Relaxed structures from a DFT study of the reaction O-H* + GaMe2Cl → O-GaMeCl* + CH4 (first ligand exchange) on hydroxylated β-Ga2O3(010), with 5.8 terminal OH and 5.8 bridging OH per nm²

They can include metastable forms and reference structures, such as a clean host or a free molecule. Learned potentials proposed many of the starting structures, and made any amorphous part.

A slab (CClGa49H34O88), relaxed in r2SCAN+rVV10 with the first 64 atoms held:
173
Lattice="11.595 0 0 -2.9132 11.8541 0 0 0 27.5" pbc="T T F"
H 0.086 2.013 6
H 5.876 2.017 6.003
H 3.481 5.823 6.08
H 9.279 5.826 6.08
H 0.776 6.104 6.14
H 6.575 6.106 6.142
H 3.143 9.469 6.338
H 8.938 9.467 6.337
O 2.661 6.245 6.365
O 8.458 6.245 6.366
O -0.102 5.953 6.536
O 5.697 5.956 6.537
O 2.764 10.25 6.752
O 8.56 10.249 6.751
O -0.211 1.915 6.909
O 5.583 1.913 6.912
H -0.789 7.461 7.334
H 5.008 7.463 7.335
H 4.661 0.448 7.402
H 10.461 0.448 7.402
H -1.98 11.414 7.382
H 3.818 11.414 7.382
H 4.384 3.201 7.571
H 10.173 3.206 7.567
Ga 0.117 4.928 8.009
Ga 5.914 4.929 8.009
Ga 2.827 6.977 7.999
Ga 8.624 6.977 8
O 1.466 0.061 8.066
O 7.263 0.061 8.067
O -1.32 7.886 8.054
O 4.477 7.888 8.054
O 1.3 11.826 8.139
O 7.098 11.827 8.137
O 1.547 3.789 8.156
O 7.344 3.789 8.156
O 4.306 3.982 8.152
O 10.102 3.982 8.155
O 1.374 8.075 8.207
O 7.172 8.075 8.207
Ga 1.709 9.922 8.244
Ga 7.506 9.922 8.243
Ga 1.116 1.959 8.26
Ga 6.912 1.959 8.261
Ga 2.921 4.041 9.534
Ga 8.717 4.042 9.535
Ga 4.236 1.048 9.645
Ga 10.034 1.049 9.644
O 2.686 2.036 9.598
O 8.483 2.036 9.598
O 0.06 5.902 9.586
O 5.857 5.903 9.587
O 2.857 5.961 9.554
O 8.654 5.961 9.555
Ga -0.029 7.827 9.558
Ga 5.768 7.827 9.558
O 0.17 9.835 9.603
O 5.967 9.835 9.604
Ga -1.381 10.825 9.586
Ga 4.416 10.825 9.586
O 2.834 9.941 9.747
O 8.632 9.941 9.747
O 0.026 1.931 9.768
O 5.823 1.93 9.769
O -1.291 7.883 11.038
O 4.504 7.876 11.037
O 1.541 3.851 11.136
O 7.34 3.853 11.135
O 4.154 3.984 11.053
O 9.942 3.982 11.063
Ga -0.041 4.841 11.077
Ga 5.769 4.85 11.091
Ga 2.894 7.008 11.06
Ga 8.7 7.002 11.07
O 1.326 8.015 11.137
O 7.128 8.007 11.131
O 10.075 0.047 11.185
O 4.27 0.051 11.188
Ga 1.323 1.877 11.223
Ga 7.128 1.876 11.214
Ga 1.543 9.995 11.208
Ga 7.347 9.992 11.21
O -1.403 11.823 11.155
O 4.394 11.815 11.153
Ga 5.683 7.805 12.547
O 8.571 2.055 12.643
Ga 8.777 4.05 12.597
Ga 2.987 4.05 12.559
O 0.036 5.898 12.584
O 5.836 5.89 12.614
O 2.803 5.963 12.574
O 8.612 5.969 12.589
Ga -0.131 7.821 12.566
O 0.089 9.815 12.642
O 5.893 9.789 12.636
Ga 4.35 1.072 12.725
Ga 10.149 1.065 12.727
O 0.168 1.931 12.748
O 5.966 1.925 12.738
O 2.774 2.074 12.673
O 2.703 9.938 12.737
O 8.515 9.933 12.735
Ga -1.48 10.823 12.711
Ga 4.323 10.796 12.696
O 4.263 4.042 14.04
O -1.416 7.875 14.018
O 4.379 7.858 14
O 10.028 4.022 14.067
Ga 0.02 4.891 14.112
Ga 2.783 6.994 14.086
Ga 8.612 6.957 14.133
O 1.229 7.964 14.14
O 7.054 7.951 14.139
O 10.082 0.008 14.23
Ga 7.234 1.878 14.219
O 1.597 3.913 14.189
O 7.425 3.913 14.173
Ga 5.873 4.895 14.172
Ga 1.434 9.972 14.216
Ga 7.256 9.95 14.222
O 4.369 11.8 14.246
O 4.272 0.049 14.255
Ga 1.402 1.902 14.272
O -1.426 11.837 14.265
Ga 3.119 4.034 15.498
Ga 5.526 7.837 15.465
Ga -0.306 7.865 15.533
O 5.84 2.019 15.61
O 8.608 2.101 15.558
Ga 8.9 3.987 15.634
O 2.802 5.931 15.619
O 0.093 5.977 15.615
O 0.056 9.711 15.59
O 5.844 9.674 15.591
O 0.045 1.945 15.673
O 2.812 2.192 15.655
O 8.665 5.939 15.681
O 5.864 5.958 15.69
O 2.745 9.862 15.709
O 8.545 9.899 15.742
Ga 10.031 0.997 15.797
Ga 4.248 1.051 15.808
Ga -1.398 10.809 15.81
Ga 4.392 10.783 15.793
H -0.114 2.772 16.183
H -0.367 5.475 16.333
H 3.25 6.434 16.337
H 6.281 2.303 16.43
H 9.181 6.445 16.37
H 2.216 10.217 16.453
H 8.005 10.32 16.457
O 10.4 4.022 16.82
O 4.473 7.477 17.019
O -1.334 7.567 17.048
O 4.092 4.272 17.167
O 4.471 0.097 17.324
O 7.304 11.81 17.264
O -1.205 11.547 17.438
O 4.509 11.517 17.43
Ga 5.547 5.533 17.478
H -1.698 8.36 17.452
Cl 7.304 3.866 17.611
H 0.908 0.155 17.716
H 10.142 3.981 17.746
H 4.311 8.177 17.659
H 6.43 11.679 17.669
H 0.673 11.769 17.693
H 3.647 11.825 17.742
H 4.094 3.511 17.756
C 5.758 6.147 19.307
H 6.533 6.914 19.334
H 4.829 6.58 19.677
H 6.066 5.322 19.946

A slab (CClGa49H34O88), relaxed in r2SCAN+rVV10 with the first 64 atoms held:
173
Lattice="11.595 0 0 -2.9132 11.8541 0 0 0 27.5" pbc="T T F"
H 0.086 2.013 6
H 5.876 2.017 6.003
H 3.481 5.823 6.08
H 9.279 5.826 6.08
H 0.776 6.104 6.14
H 6.575 6.106 6.142
H 3.143 9.469 6.338
H 8.938 9.467 6.337
O 2.661 6.245 6.365
O 8.458 6.245 6.366
O -0.102 5.953 6.536
O 5.697 5.956 6.537
O 2.764 10.25 6.752
O 8.56 10.249 6.751
O -0.211 1.915 6.909
O 5.583 1.913 6.912
H -0.789 7.461 7.334
H 5.008 7.463 7.335
H 4.661 0.448 7.402
H 10.461 0.448 7.402
H -1.98 11.414 7.382
H 3.818 11.414 7.382
H 4.384 3.201 7.571
H 10.173 3.206 7.567
Ga 0.117 4.928 8.009
Ga 5.914 4.929 8.009
Ga 2.827 6.977 7.999
Ga 8.624 6.977 8
O 1.466 0.061 8.066
O 7.263 0.061 8.067
O -1.32 7.886 8.054
O 4.477 7.888 8.054
O 1.3 11.826 8.139
O 7.098 11.827 8.137
O 1.547 3.789 8.156
O 7.344 3.789 8.156
O 4.306 3.982 8.152
O 10.102 3.982 8.155
O 1.374 8.075 8.207
O 7.172 8.075 8.207
Ga 1.709 9.922 8.244
Ga 7.506 9.922 8.243
Ga 1.116 1.959 8.26
Ga 6.912 1.959 8.261
Ga 2.921 4.041 9.534
Ga 8.717 4.042 9.535
Ga 4.236 1.048 9.645
Ga 10.034 1.049 9.644
O 2.686 2.036 9.598
O 8.483 2.036 9.598
O 0.06 5.902 9.586
O 5.857 5.903 9.587
O 2.857 5.961 9.554
O 8.654 5.961 9.555
Ga -0.029 7.827 9.558
Ga 5.768 7.827 9.558
O 0.17 9.835 9.603
O 5.967 9.835 9.604
Ga -1.381 10.825 9.586
Ga 4.416 10.825 9.586
O 2.834 9.941 9.747
O 8.632 9.941 9.747
O 0.026 1.931 9.768
O 5.823 1.93 9.769
O -1.291 7.882 11.04
O 4.506 7.876 11.037
O 1.54 3.852 11.136
O 7.342 3.853 11.137
O 4.155 3.986 11.053
O 9.943 3.985 11.061
Ga -0.041 4.849 11.085
Ga 5.771 4.849 11.092
Ga 2.895 7.009 11.06
Ga 8.699 7 11.072
O 1.328 8.015 11.139
O 7.127 8.005 11.132
O -1.405 11.826 11.149
O 4.269 0.049 11.187
O 10.077 0.046 11.184
Ga 1.323 1.881 11.217
Ga 7.128 1.878 11.214
Ga 1.546 9.992 11.209
Ga 7.343 9.988 11.206
O 4.395 11.816 11.152
O 8.573 2.054 12.643
Ga 2.99 4.058 12.56
Ga 8.784 4.051 12.599
O 0.038 5.901 12.596
O 5.836 5.885 12.618
O 2.803 5.967 12.576
O 8.613 5.969 12.592
Ga -0.133 7.819 12.572
Ga 5.681 7.8 12.553
O 0.09 9.81 12.641
O 5.892 9.793 12.635
Ga 4.357 1.073 12.72
Ga 10.146 1.06 12.726
O 5.972 1.925 12.74
O 2.777 2.074 12.664
O 2.702 9.944 12.741
O 8.51 9.93 12.731
Ga -1.481 10.811 12.69
Ga 4.322 10.801 12.697
O 0.163 1.932 12.751
O 4.265 4.034 14.043
O -1.423 7.883 14.018
O 4.372 7.864 13.992
O 10.044 4.008 14.052
Ga 0.023 4.9 14.138
Ga 2.778 6.996 14.092
Ga 8.604 6.96 14.137
O 7.042 7.947 14.141
O 4.274 0.05 14.249
O 10.102 0.01 14.238
Ga 1.418 1.906 14.233
Ga 7.255 1.889 14.224
O 1.599 3.912 14.178
O 7.429 3.908 14.184
Ga 5.876 4.894 14.18
O 1.226 7.975 14.153
Ga 7.241 9.943 14.212
Ga 1.43 9.973 14.221
O -1.408 11.832 14.232
O 4.387 11.81 14.244
Ga 3.108 4.04 15.494
Ga 5.497 7.838 15.48
Ga -0.32 7.856 15.543
O 5.862 1.985 15.611
O 8.659 2.115 15.562
O 2.808 2.187 15.64
Ga 8.944 4.003 15.646
O 2.798 5.93 15.619
O 0.076 5.981 15.64
O 0.044 9.717 15.611
O 5.843 9.68 15.582
O 8.63 5.937 15.681
O 5.832 5.954 15.701
O 2.736 9.9 15.718
O 8.542 9.882 15.746
Ga 10.066 1.002 15.804
Ga 4.254 1.06 15.793
O 0.131 1.919 15.769
Ga -1.413 10.804 15.769
Ga 4.397 10.795 15.79
H -0.435 5.443 16.336
H 3.256 6.445 16.331
H 6.256 2.368 16.419
H 9.16 6.437 16.369
H 7.986 10.32 16.439
H 0.698 1.499 16.456
H 2.206 10.253 16.462
H -0.706 3.474 16.936
O 10.301 4.237 16.911
O 4.388 7.537 16.975
O -1.402 7.599 17.026
O 4.08 4.238 17.162
O 4.424 0.103 17.317
H -1.883 8.381 17.306
O -1.404 11.838 17.273
O 7.317 11.798 17.27
O 4.554 11.504 17.437
Ga 5.59 5.438 17.477
Cl 7.229 3.788 17.626
H 4.174 8.272 17.556
H 6.432 11.676 17.662
H 0.634 11.814 17.706
H 6.644 0.035 17.759
H 4.041 3.484 17.76
H -2.231 11.716 17.762
C 5.731 6.224 19.242
H 6.413 7.074 19.204
H 4.756 6.578 19.575
H 6.126 5.493 19.945

A slab (CClGa49H34O88), relaxed in r2SCAN+rVV10 with the first 64 atoms held:
173
Lattice="11.595 0 0 -2.9132 11.8541 0 0 0 27.5" pbc="T T F"
H 0.086 2.013 6
H 5.876 2.017 6.003
H 3.481 5.823 6.08
H 9.279 5.826 6.08
H 0.776 6.104 6.14
H 6.575 6.106 6.142
H 3.143 9.469 6.338
H 8.938 9.467 6.337
O 2.661 6.245 6.366
O 8.458 6.245 6.366
O -0.102 5.953 6.536
O 5.697 5.956 6.538
O 2.764 10.25 6.752
O 8.56 10.249 6.75
O -0.211 1.915 6.909
O 5.583 1.913 6.912
H -0.789 7.461 7.334
H 5.008 7.463 7.335
H 4.661 0.448 7.402
H 10.461 0.448 7.402
H -1.98 11.414 7.382
H 3.818 11.414 7.382
H 4.384 3.201 7.571
H 10.173 3.206 7.567
Ga 0.117 4.928 8.009
Ga 5.914 4.929 8.009
Ga 2.827 6.977 7.999
Ga 8.624 6.977 8
O 1.466 0.061 8.066
O 7.262 0.062 8.067
O -1.32 7.886 8.054
O 4.476 7.888 8.054
O 1.3 11.826 8.138
O 7.098 11.827 8.137
O 1.547 3.789 8.156
O 7.344 3.789 8.156
O 4.306 3.982 8.152
O 10.102 3.982 8.155
O 1.374 8.075 8.206
O 7.172 8.075 8.206
Ga 1.709 9.922 8.244
Ga 7.506 9.922 8.244
Ga 1.116 1.959 8.26
Ga 6.912 1.959 8.261
Ga 2.921 4.041 9.534
Ga 8.717 4.042 9.535
Ga 4.236 1.048 9.644
Ga 10.034 1.049 9.644
O 2.686 2.036 9.598
O 8.483 2.036 9.598
O 0.06 5.902 9.586
O 5.857 5.903 9.587
O 2.857 5.961 9.554
O 8.654 5.961 9.554
Ga -0.03 7.827 9.558
Ga 5.768 7.827 9.558
O 0.17 9.834 9.603
O 5.967 9.835 9.604
Ga -1.381 10.825 9.586
Ga 4.416 10.825 9.586
O 2.834 9.941 9.747
O 8.632 9.941 9.747
O 0.026 1.931 9.768
O 5.823 1.93 9.769
O -1.292 7.883 11.039
O 4.504 7.878 11.038
O 1.541 3.85 11.136
O 7.34 3.853 11.136
O 4.155 3.983 11.053
O 9.942 3.982 11.063
Ga -0.041 4.841 11.076
Ga 5.768 4.849 11.091
Ga 2.894 7.008 11.06
Ga 8.699 7.001 11.071
O 1.326 8.015 11.137
O 7.128 8.007 11.131
O 10.077 0.048 11.186
O 4.272 0.051 11.188
Ga 1.323 1.875 11.223
Ga 7.128 1.876 11.214
Ga 1.543 9.994 11.207
Ga 7.348 9.992 11.21
O -1.403 11.822 11.155
O 4.395 11.815 11.153
Ga 5.684 7.804 12.548
O 8.57 2.055 12.644
Ga 8.777 4.049 12.597
Ga 2.988 4.05 12.559
O 0.036 5.897 12.583
O 5.836 5.889 12.614
O 2.804 5.963 12.574
O 8.614 5.969 12.59
Ga -0.13 7.82 12.567
O 0.089 9.814 12.642
O 5.894 9.789 12.637
Ga 4.35 1.072 12.726
Ga 10.15 1.066 12.728
O 0.168 1.931 12.748
O 5.967 1.925 12.74
O 2.775 2.074 12.674
O 2.703 9.938 12.736
O 8.514 9.931 12.734
Ga -1.48 10.821 12.712
Ga 4.324 10.796 12.696
O 4.263 4.043 14.04
O -1.414 7.874 14.02
O 4.38 7.856 14
O 10.029 4.021 14.067
Ga 0.021 4.889 14.111
Ga 2.784 6.993 14.087
Ga 8.612 6.959 14.134
O 7.052 7.948 14.139
O 1.231 7.963 14.139
O 10.081 0.008 14.231
Ga 7.234 1.878 14.221
O 1.598 3.913 14.188
O 7.425 3.913 14.175
Ga 5.874 4.896 14.174
Ga 1.434 9.972 14.215
Ga 7.254 9.95 14.221
O 4.369 11.799 14.247
O 4.272 0.049 14.256
Ga 1.403 1.9 14.272
O -1.426 11.836 14.265
Ga 3.119 4.033 15.497
Ga 5.526 7.836 15.467
Ga -0.301 7.864 15.534
O 5.839 2.019 15.613
O 8.608 2.1 15.561
Ga 8.903 3.985 15.634
O 2.804 5.931 15.62
O 0.094 5.974 15.614
O 0.059 9.711 15.589
O 5.844 9.673 15.592
O 0.045 1.946 15.671
O 2.811 2.19 15.655
O 8.665 5.938 15.683
O 5.863 5.957 15.694
O 2.746 9.859 15.709
O 8.545 9.892 15.735
Ga 10.032 0.996 15.799
Ga 4.248 1.05 15.809
Ga -1.399 10.804 15.808
Ga 4.393 10.782 15.794
H -0.108 2.77 16.186
H -0.366 5.475 16.333
H 3.252 6.434 16.337
H 6.28 2.3 16.434
H 9.179 6.439 16.374
H 2.216 10.211 16.453
H 8.007 10.306 16.454
O 10.397 4.021 16.824
O 4.472 7.483 17.02
O -1.318 7.568 17.054
O 4.091 4.27 17.165
O 4.465 0.097 17.326
O 7.308 11.811 17.266
O -1.216 11.53 17.443
O 4.507 11.509 17.436
Ga 5.547 5.528 17.482
H -1.656 8.36 17.481
Cl 7.303 3.864 17.617
H 0.894 0.134 17.719
H 10.132 3.99 17.748
H 4.303 8.189 17.651
H 6.435 11.68 17.674
H 0.667 11.768 17.693
H 3.645 11.819 17.747
H 4.085 3.513 17.761
C 5.743 6.132 19.316
H 6.506 6.91 19.358
H 4.803 6.545 19.679
H 6.058 5.307 19.954

A slab (CClGa49H34O88), relaxed in r2SCAN+rVV10 with the first 64 atoms held:
173
Lattice="11.595 0 0 -2.9132 11.8541 0 0 0 27.5" pbc="T T F"
H 0.086 2.013 6
H 5.876 2.017 6.003
H 3.481 5.823 6.08
H 9.279 5.826 6.08
H 0.776 6.104 6.14
H 6.575 6.106 6.142
H 3.143 9.469 6.338
H 8.938 9.467 6.337
O 2.661 6.245 6.365
O 8.458 6.245 6.366
O -0.102 5.953 6.536
O 5.697 5.956 6.537
O 2.764 10.25 6.752
O 8.56 10.249 6.751
O -0.211 1.915 6.909
O 5.583 1.913 6.912
H -0.789 7.461 7.334
H 5.008 7.463 7.335
H 4.661 0.448 7.402
H 10.461 0.448 7.402
H -1.98 11.414 7.382
H 3.818 11.414 7.382
H 4.384 3.201 7.571
H 10.173 3.206 7.567
Ga 0.117 4.928 8.009
Ga 5.914 4.929 8.009
Ga 2.827 6.977 7.999
Ga 8.624 6.977 8
O 1.466 0.061 8.066
O 7.263 0.061 8.067
O -1.32 7.886 8.054
O 4.477 7.888 8.054
O 1.3 11.826 8.139
O 7.098 11.827 8.137
O 1.547 3.789 8.156
O 7.344 3.789 8.156
O 4.306 3.982 8.152
O 10.102 3.982 8.155
O 1.374 8.075 8.207
O 7.172 8.075 8.207
Ga 1.709 9.922 8.244
Ga 7.506 9.922 8.243
Ga 1.116 1.959 8.26
Ga 6.912 1.959 8.261
Ga 2.921 4.041 9.534
Ga 8.717 4.042 9.535
Ga 4.236 1.048 9.645
Ga 10.034 1.049 9.644
O 2.686 2.036 9.598
O 8.483 2.036 9.598
O 0.06 5.902 9.586
O 5.857 5.903 9.587
O 2.857 5.961 9.554
O 8.654 5.961 9.555
Ga -0.029 7.827 9.558
Ga 5.768 7.827 9.558
O 0.17 9.835 9.603
O 5.967 9.835 9.604
Ga -1.381 10.825 9.586
Ga 4.416 10.825 9.586
O 2.834 9.941 9.747
O 8.632 9.941 9.747
O 0.026 1.931 9.768
O 5.823 1.93 9.769
O 4.152 3.978 11.048
O 9.95 3.975 11.048
O -1.292 7.876 11.043
O 4.511 7.874 11.04
O 1.545 3.847 11.135
O 7.342 3.844 11.138
Ga -0.032 4.838 11.067
Ga 5.765 4.836 11.067
Ga 2.899 7.002 11.077
Ga 8.702 6.996 11.081
O 1.329 8.006 11.132
O 7.136 8.014 11.145
O 4.405 11.824 11.148
O 4.273 0.049 11.187
O 10.073 0.048 11.187
Ga 1.332 1.869 11.217
Ga 7.124 1.871 11.215
Ga 1.539 9.986 11.225
Ga 7.355 9.991 11.218
O -1.404 11.817 11.156
Ga 8.792 4.043 12.563
Ga 2.989 4.052 12.561
O 0.03 5.896 12.568
O 5.867 5.895 12.566
O 2.819 5.966 12.603
O 8.613 5.954 12.605
Ga -0.12 7.829 12.575
Ga 5.684 7.814 12.561
O 0.095 9.798 12.643
Ga 4.349 1.046 12.732
Ga 10.154 1.061 12.725
O 0.169 1.932 12.741
O 5.959 1.927 12.74
O 2.78 2.06 12.667
O 8.575 2.063 12.67
O 5.893 9.802 12.656
O 2.709 9.944 12.727
Ga -1.46 10.804 12.709
Ga 4.316 10.809 12.689
O 8.508 9.953 12.754
O 4.3 4.005 14.008
O 10.085 3.981 14.021
O -1.417 7.843 14.03
O 4.419 7.811 14.004
Ga 0.071 4.896 14.087
Ga 5.881 4.907 14.094
Ga 2.804 6.988 14.149
O 1.22 7.914 14.14
O 10.071 0.033 14.25
Ga 1.409 1.907 14.246
Ga 7.207 1.899 14.23
O 1.631 3.916 14.166
O 7.431 3.897 14.194
Ga 8.598 6.96 14.15
O 7.051 7.958 14.177
Ga 7.242 9.954 14.241
O 4.378 11.841 14.234
O 4.284 0.029 14.277
Ga 1.545 9.925 14.335
O -1.429 11.84 14.257
Ga 3.192 4.03 15.506
Ga 8.99 3.986 15.526
Ga -0.285 7.844 15.534
Ga 5.481 7.864 15.546
O 2.771 2.189 15.635
O 0.109 5.938 15.617
O 5.928 5.964 15.617
O 0.042 9.683 15.586
O 2.817 9.691 15.647
O 5.856 9.715 15.64
O 0.033 1.959 15.664
O 5.84 1.99 15.689
O 8.549 2.129 15.692
O 2.867 5.905 15.682
O 8.662 5.879 15.684
Ga 4.279 10.675 15.683
Ga 10.023 1.018 15.803
Ga 4.215 1.078 15.769
O 8.549 9.908 15.752
Ga -1.388 10.784 15.776
H -0.057 2.753 16.226
H 5.678 2.828 16.178
H -0.35 5.459 16.343
H 5.467 5.481 16.34
H 3.427 6.425 16.357
H 9.198 6.395 16.363
H 8.025 10.329 16.473
O 4.547 4.029 16.845
H 7.373 0.891 16.892
O 10.315 4.009 16.877
O -1.359 7.494 17.015
O 4.414 7.489 17.016
O 4.305 11.833 17.203
O 10.253 0.014 17.294
H 3.881 8.234 17.327
O 4.269 0.276 17.425
H -1.73 8.267 17.449
O -1.147 11.529 17.415
H 0.423 11.83 17.65
H 1.042 0.251 17.683
H 6.497 11.594 17.674
H 4.264 4.011 17.763
H 10.02 4.037 17.791
Ga 2.881 11.801 18.521
Cl 2.847 9.731 19.138
H 6.197 2.353 19.179
C 6.068 1.427 19.745
H 6.955 1.267 20.358
H 5.208 1.543 20.404
